## SnSi$_{3}$ in R3m
DFT-LDA results
remark: doubtful: the gap is so narrow that the bands may be crossed or inverted
calculated smallest direct gap: 0.312 eV

## Sc3Au2Pt in P4/mmm
r2SCAN meta-GGA results
volume: 18.8 Å³ per atom